Computed values

Within PBEsol, GaAl2BN4 [I-4] is found to have a directionally averaged long-wavelength refractive index of 2.264 and a birefringence (n_e − n_o) of 0.015. Within PBEsol, MgYCu2 [P4/mmm] is found to have an electrical resistivity at 300 K of 17.2 μΩ cm.